First-principles data

| compound | symmetry | system | method | remark | result |
|---|---|---|---|---|---|
| CoCl2(ad) → CoCl(ad) + Cl(ad) on Al/Co-terminated CoAl(110) precovered with CH3 at 6.6 × 10¹⁴ cm⁻² | - | surface cell area 0.91 nm² | rev-vdW-DF2 | this method puts whole depositions too far uphill; the layer rearranges into a higher form than its reference, and a lower one may exist | reaction energy (each species adsorbed separately) -0.23 eV |
| gas-phase formation of Sn(CH3)2 and Al(CH3)2Cl from Sn(CH3)Cl and Al(CH3)3 via ligand exchange | - | - | collision-limit rate theory on PW6B95-D3(BJ)//ωB97X-D3(BJ) | not checked against measurements; no saddle was found, and the real rate may be far lower | log10 of an upper bound on the rate constant in cm³ molecule⁻¹ s⁻¹ (100 °C, high-pressure limit) -9.6; log10 of an upper bound on the rate constant in cm³ molecule⁻¹ s⁻¹ (200 °C, high-pressure limit) -9.6; log10 of an upper bound on the rate constant in cm³ molecule⁻¹ s⁻¹ (300 °C, high-pressure limit) -9.5; log10 of an upper bound on the rate constant in cm³ molecule⁻¹ s⁻¹ (400 °C, high-pressure limit) -9.5 |
| 2H-WSe2:Sb (P63/mmc, [Sb] = 6.7×10²⁰ cm⁻³, 2.08% of Se sites) | - | bulk layered compound, periodic impurities in the neutral charge state, lattice vectors from r2SCAN+rVV10 before doping, SOC off | TASK on r2SCAN+rVV10 geometries | not checked against measurements; the sampled k-points may miss some valleys | Fermi level below the valence band edge (undoped host with as many holes in jellium) 0.300 eV |
| Y_Hf near the a-HfO2/a-SiO2 interface | - | within a-HfO2, 0.1 Å beyond interface 2, first shell of 7 O | HSE06 hybrid DFT | one site in one model | net spin moment (charge state -1) 0.00 μB; length of the Y atom's shortest bond, to O (charge state -1) 2.171 Å; intrinsic atomic orbital (IAO) charge of the Y atom (charge state -1) 1.33 e |
| Ga-doped m-Hf0.25Zr0.75O2 (P21/c), 12.5 cat% Ga, with 3.12% compensating O vacancies | - | stress-free, Zr21Hf7Ga4O62 SQS supercell, one configuration | r2SCAN+rVV10 | - | monoclinic angle 99.1 degrees; volume per cation site 34.46 Å³ |
| gaseous InMe3(NHMe2) | - | name: (dimethylamine)trimethylindium | CCSD(T)//ωB97X-D3(BJ) | not checked against measurements | vertical ionization energy 8.43 eV; adiabatic ionization energy 7.43 eV |
| non-crystalline In–Ga–Zn oxide with [In]:[Ga]:[Zn] = 3:2:1 | - | Zn atom (bonded to 4 O at 1.95 to 1.97 Å), quenched sample no. 3, free of defects | r2SCAN with semicore states | such values missed their lab check; a learned potential made the glass; the sign means little, as η is near 1 | quadrupole coupling C_Q of ⁶⁷Zn 10.8 MHz |
| bare Cu(110) | - | ordered monolayer of the amine C8H19N (R-NH2 → RNH2*, R = octyl), 3.72 molecules per nm², 1 per cell | rev-vdW-DF2 | this kind of calculation missed its lab check | monolayer thickness (from the uncoated surface's top atom to the molecules', not counting H) 8.7 Å |
| bulk BAs (F-43m) in which 1.56% of the boron sites are occupied by magnesium (impurity density 5.7×10²⁰ cm⁻³) | - | periodic neutral impurities, r2SCAN lattice of the undoped host, spin-orbit coupling neglected | r2SCAN meta-GGA | not checked against measurements | Fermi level below the valence band edge (undoped host with as many holes in jellium) 0.252 eV |
| gas-phase dissociative ionization e⁻ + SiMe2(NMe2)2 → SiMe2(NMe2) + NMe2⁺ (rearranged) + 2 e⁻ | - | - | r2SCAN-D4//ωB97X-D3(BJ) | not checked against measurements | thermochemical threshold energy at 0 K 9.71 eV |
| substrate-free GeO2 film (tetragonal rutile, P42/mnm) with (110) orientation and 4 layers of cations | - | 2×1 lateral supercell (A = 36 Å²), top and bottom surfaces each carrying 2 NH3 | one-shot HSE06 on r2SCAN+rVV10 orbitals and geometries | not checked against measurements; sensitive to the arrangement of H; the k-mesh can miss a band edge | ionisation energy (mean of both faces) 6.92 eV; electron affinity (mean of both faces) 2.62 eV; calculated band gap (counting any surface states) 4.30 eV |
| hydroxylated (1-102)-oriented α-Al2O3 slab with 4.1 singly coordinated and 4.1 bridging OH groups per nm² | - | surface Al atom (bonded to 5 O, and to S of the adsorbate; 1.5 Å below the adsorbate-free surface's top heavy atom) beside reacted EtSH (split into C2H5S (on Al) and H (on O)), at a coverage of 0.82/nm² | PBEsol ΔSCF on r2SCAN+rVV10 geometries | its lab check passed, but had no case like this; its calibration, in a metal, may not carry over; other products may be lower | core-level Al 2p3/2 binding energy (from the vacuum level of the adsorbate-free surface, calibrated to one measured line) 78.69 eV |
| amorphous Ga-Zn oxide (Ga:Zn = 1:2) | - | O atom (bonded to 1 Ga and 2 Zn; 3.57 Å from the defect) at an O vacancy (charge +2; the missing O was bonded to 1 Ga and 2 Zn; nearest metals Ga at 1.9 Å, Zn at 2.6 Å, Zn at 3.0 Å, Ga at 3.0 Å and Zn at 3.6 Å) | r2SCAN meta-GGA | such values missed their lab check; a learned potential made the glass | quadrupole coupling C_Q of ¹⁷O 3.21 MHz; field-gradient asymmetry η 0.51 |
| low quartz (silicon(IV) oxide) | - | pair made of a P substitutional on Si and a P substitutional on Si, net magnetization 1 μB (q = -1), 0 μB (q = -2), metastable geometry for q = -2 | HISS | one charge is never the lowest (negative U); it has rearranged away from the named sites; such values missed their lab check | relaxation energy (charge -1, from the geometry of charge -2) 2.40 eV; relaxation energy (charge -2, from the geometry of charge -1) 2.80 eV |
| 4H-SiC | P63mc | B on Si's site next to interstitial O, 4H polytype, charge 0, C1 but nearly Cs symmetry | HSE06 at r2SCAN's lattice | - | bond length O-B (at the defect) 1.372 Å |
| initially bare Si(100), with buckled dimers (p(2×2)), after adsorbing 6.8 I per nm² | - | reaction I(g) → I(surface), 1.18 nm² cell | HSE06//r2SCAN+rVV10 | r2SCAN+rVV10 missed its lab check on metals | mean reaction energy (from zero up to this coverage) -2.70 eV |
| InN (indium mononitride) | - | vacancy on the N sublattice, q = +1, without phonon-carrier scattering, orientational average | HSE06 (partly with r2SCAN force constants) + T-matrix and Boltzmann transport | the same calculation in r2SCAN missed its lab check on dopants that give free carriers; the defect's scattering is probably a little low; a lower structure may have been missed; this charge state may not be the stable one | threshold defect concentration (lowering the lattice thermal conductivity at 300 K by 10%) 2.3e+18 cm⁻³; threshold defect concentration (lowering the lattice thermal conductivity at 300 K by 50%) 3.6e+19 cm⁻³ |
| GaSb (gallium(III) antimonide) | - | pair made of the Sb vacancy and a Si substitutional on Sb, charge +2, Cs symmetry, local vibrational mode: the highest of 3, mainly a stretch of Ga-Si | r2SCAN meta-GGA | - | harmonic wavenumber 381 cm-1; harmonic wavenumber (64-site cell, one k-point) 384 cm-1; harmonic wavenumber (³⁰Si in place of ²⁸Si at the defect's Si) 371 cm-1 |
| zinc-blende SiGe | F-43m | B on Si's site next to a vacancy of Si, an ordered alloy, net spin 0 μB at charge +1 and 1 μB at charge 0 | DD-r2SCAN | the same atoms are lower as another defect; such values missed their lab check | vertical emission energy if radiative (electron capture at charge +1) 0.91 eV; vertical photoionization energy (hole release from charge +1) 0.18 eV |
| arsenic-doped In2O3 (Ia-3) containing 9.5×10²⁰ cm⁻³ of substitutional As_In (3.12% of that sublattice) | - | ordered array of neutral impurities, 6 nearest-neighbor O, pure host's r2SCAN lattice, local symmetry 1, spin-orbit coupling neglected | TASK on r2SCAN geometries | not checked against measurements; another form is close in energy, and other methods may prefer it | shift of the valence band edge on doping (aligned at the host's cores) 0.006 eV; spectral weight kept by the valence band edge 91 %; share of the valence band edge on As 0.1 % |
| gas-phase silylation reaction RuF5 + SiHCl3 → Ru(SiCl3)F4 + HF | - | - | transition-state theory with Eckart tunneling on PW6B95-D3(BJ)//ωB97X-D3(BJ) | not checked against measurements; a far lower saddle may exist | log10 of the rate constant in cm³ molecule⁻¹ s⁻¹ (100 °C, high-pressure limit) -23.9; log10 of the rate constant in cm³ molecule⁻¹ s⁻¹ (200 °C, high-pressure limit) -22.1; log10 of the rate constant in cm³ molecule⁻¹ s⁻¹ (300 °C, high-pressure limit) -20.8; log10 of the rate constant in cm³ molecule⁻¹ s⁻¹ (400 °C, high-pressure limit) -19.9 |
| amorphous ternary oxide containing indium and gallium in a mole ratio of 1 to 2 | - | In atom (bonded to 6 O at 2.07 to 2.53 Å), quenched sample no. 8, free of defects | r2SCAN with semicore states | such values missed their lab check, which had only other elements; a learned potential made the glass; the sign means little, as η is near 1 | quadrupole coupling C_Q of ¹¹⁵In 332 MHz |
| wurtzite GaN with Mg on 8.33% of the cation sites and Si on 8.33% of the cation sites | - | (0001) film at +2% biaxial strain, one quasi-random Ga40Mg4Si4N48 cell, uniform polarization reversal through the layered hexagonal structure | DFT (PBEsol) | the same calculation in r2SCAN+rVV10 missed its lab check; real films switch at far lower fields | intrinsic coercive field from the path's steepest slope (forward) 34.2 MV/cm; intrinsic coercive field from the path's steepest slope (backward) 33.2 MV/cm |
| P-4m2 phase of InAlP2 with zinc substituted for 6.25% of its indium atoms (6.8×10²⁰ dopants per cm³) | - | ordered-alloy model without spin-orbit coupling, periodic arrangement of neutral dopant atoms, undoped bulk r2SCAN cell dimensions | LAK on r2SCAN geometries | not checked against measurements | Fermi level below the valence band edge (undoped host with as many holes in jellium) 0.199 eV |